DFT results

surface-chlorinated monoclinic HfO₂(1̄11), Cl coverage 2.3 terminal + 6.9 bridging per nm², recoil ejection of O from the surface, kick 25° from the outward normal at a random open azimuth to the O atom with 3 O-Hf bonds to the surface, 2.20 Å below the highest atom, 1.31 nm² cell at 0 K, single trajectory after a 11.75 eV recoil / r2SCAN molecular dynamics / potential energy gained by the system at time 70.94 fs: 10.19 eV / potential energy gained by the system at time 87.39 fs: 10.24 eV / potential energy gained by the system at time 104.11 fs: 10.25 eV
reconstructed F-terminated a-SiO₂ surface, one impact of a neutral 5 eV O atom, 0° incidence (along the normal), aimed 0.1 Å from the top Si atom, passing an F 0.8 Å above the top at 0.89 Å and an Si 0.4 Å below the top at 0.10 Å, slab temperature 0 K, depths from the uppermost host atom, positive into the slab / r2SCAN molecular dynamics (remark: the total energy wasn't well conserved; one trajectory, not a mean; a learned potential made the glass) / potential energy gained by the system at time 66.5 fs: 3.33 eV / potential energy gained by the system at time 92.8 fs: 1.64 eV / potential energy gained by the system at time 118.5 fs: 2.29 eV / potential energy gained by the system at time 156.3 fs: 2.17 eV / potential energy gained by the system at time 198.7 fs: 1.98 eV